formula	symmetry	system	method	remark	result
La6 Pt1 Zn5	C2/m	neutral platinum-on-zinc antisite (PtZn) (next to 8 La), simulation box of 36 atoms	r²SCAN	-	density of states within about 0.4 eV of the Fermi level 0.753 states/eV per atom
Au1 Mn2 S4	Fd-3m	silver incorporated on the gold sublattice (AgAu), 1-in-4 replacement	HISS	-	density of states within about 0.4 eV of the Fermi level 0.232 states/eV per atom; spin polarisation near the Fermi level 99.34 %; net spin moment of the cell 28 μB; largest spin moment on one atom 4.160 μB
Ag2 Al2 Sr1	Cmme	tin incorporated on the aluminum sublattice (SnAl) (4-fold site), 1-in-12 replacement	HSE	-	density of states within about 0.4 eV of the Fermi level 0.394 states/eV per atom
Hf3 Si2	P4/mbm	sodium incorporated on the hafnium sublattice (NaHf) (6-fold site), 1-in-18 replacement	vdW-DF-cx	-	density of states within about 0.4 eV of the Fermi level 0.633 states/eV per atom
Ca2 Pt3 Si4 Ti1	C222	palladium incorporated on the platinum sublattice (PdPt) (4-fold site), 1-in-9 replacement	GGA-PBEsol	-	density of states within about 0.4 eV of the Fermi level 0.489 states/eV per atom
Sc2BiTe	R-3m	neutral Te vacancy, 28-atom cell	r²SCAN	-	density of states within about 0.4 eV of the Fermi level 0.587 states/eV per atom
O1 Sc2 Sn2 Ti2	I4/mmm	-	TM	-	density of states within about 0.4 eV of the Fermi level 0.847 states/eV per atom
Ni6 Si4 Zr1	P-6m2	aluminum incorporated on the silicon sublattice (AlSi) (6-fold site), 1-in-12 replacement	BEEF-vdW	-	density of states within about 0.4 eV of the Fermi level 0.528 states/eV per atom
Si8 Ti7 V1	Pmmm	hafnium incorporated on the titanium sublattice (Hf_Ti) (site 5 of 5), doped with 14.3% hafnium	r2SCAN-L	-	density of states within about 0.4 eV of the Fermi level 0.606 states/eV per atom
HfTi2Al4	I4/mmm	-	MS-PBEl	-	density of states within about 0.4 eV of the Fermi level 0.692 states/eV per atom
Co2 Hf1 Ir2 Ti1 Zn2	P-4m2	tantalum incorporated on the titanium sublattice (TaTi), 1-in-4 replacement	GGA-PBEsol	-	density of states within about 0.4 eV of the Fermi level 0.462 states/eV per atom
S8 Se2 Ta2 W3	P1	antimony incorporated on the tantalum sublattice (SbTa) (site 2 of 2), 1-in-4 replacement	HSE06+D3(BJ)	doubtful: the average over energy may be far from the value at the Fermi level itself, and can even change the other way	density of states within about 0.4 eV of the Fermi level 0.171 states/eV per atom
Sc8Se5S	Immm	-	r²SCAN	-	density of states within about 0.4 eV of the Fermi level 0.591 states/eV per atom; energy of mixing from Sc4S3 and Sc4Se3 in the Cmmm structure 8.352 meV/atom
Ba1 Ni3 P2	C2/m	-	GGA-PBEsol	-	density of states within about 0.4 eV of the Fermi level 0.660 states/eV per atom; shear modulus (Hill average) 47.34 GPa; Young's modulus (Hill average) 121.4 GPa; Poisson's ratio (Hill average) 0.282; longitudinal speed of sound in a polycrystal 4.890 km/s; transverse speed of sound in a polycrystal 2.695 km/s
Mg1 Pt1 Te1	F-43m	iodine incorporated on the tellurium sublattice (ITe), 1-in-8 replacement	v2-sregTM	-	density of states within about 0.4 eV of the Fermi level 0.212 states/eV per atom
Rh7 V1	Fm-3m	neutral rhodium-on-vanadium antisite (Rh_V), simulation box of 32 atoms	r2SCAN+SOC	-	density of states within about 0.4 eV of the Fermi level 1.119 states/eV per atom